Computed values

tetragonal Ba2CaRuO6 (I4/m) / SevenNet-l3i5 (machine-learned potential) (remark: not the ground state; without LO-TO splitting) / top zone-centre optical mode 700 1/cm
trigonal Al6P5Sb (P3m1) / PET-OMat-S (machine-learned potential) / mean atomic volume 22 Å3/atom
Al4PAs3 (R3m), at 6 GPa / GGA-PBEsol (remark: without LO-TO splitting) / top zone-centre optical mode 466 1/cm
rhombohedral ordered Cd0.6Hg0.4Se (R3m) / Stillinger-Weber (force field) (remark: without LO-TO splitting) / top zone-centre optical mode 256 1/cm
Mg2InRu3Ir3Sn3 (Imm2) / GGA-PBEsol / bulk modulus 192 GPa
tetragonal Ni2GeS4 (I-42m) / GGA-PBEsol / lowest ω_opt(Γ) (< 0 if imaginary) 84.29 1/cm
Sc2AgGa3 (Pmm2) / MACE-MPA-0 (machine-learned potential) / ω_max(Γ) of the simulation cell 239.3 1/cm
CaPdCu (Imma) / PET-OMat-S (machine-learned potential) / shear modulus (VRH average) 33.77 GPa / Young's modulus (Voigt–Reuss–Hill average) 88.71 GPa / νH 0.314 / longitudinal wave speed cL in a polycrystal 4.412 km s⁻¹ / transverse acoustic velocity vT in polycrystalline form 2.299 km s⁻¹ / θD^el 291.2 K
monoclinic ordered Cd0.2Zn0.8Se0.8Te0.2 (Cm) / r²SCAN / formation energy -0.8 eV/atom
monoclinic magnesium metavanadate (MgV2O6) (C2/m), ε_biax = +1.6% in the (001) plane, all other strains zero / MS-PBEl (remark: doubtful: this method may have relaxed the cell to another structure than the given one) / calculated Eg 2.9 eV
orthorhombic TaTiW2 (Imm2) / MACE-MPA-0 (machine-learned potential) / formation energy -0.1 eV/atom
monoclinic Ba2V3O9 (P21), uniaxial strain ε = +1.5% along [001] / HSE / total magnetic moment per atom 0.1 μ_B/atom
PtS (P42/mmc), +2.25% shear strain between [001] and [100] / revM11 / calculated lowest direct band-gap energy E_dir 7.083 eV [observed: PtS (tetragonal, B17, P42/mmc): band gap 0.64 eV (polycrystal, thermal gap, p-type)]
orthorhombic CoCuAl2 (Cmme) / GGA-PBEsol (remark: doubtful) / bulk resistivity at room temperature 17 micro-ohm cm
monoclinic Ba3Sc2ZrSO8 (C2/m) / GGA-PBEsol / transverse acoustic velocity vT in polycrystalline form 3.287 km s⁻¹ / θD^el 439.7 K
MgB2C2 (Pnnm), +1.8% shear strain between [010] and [001] / GGA-PBEsol / E_strain 0.589 meV/atom / shear stress τ 1.145 GPa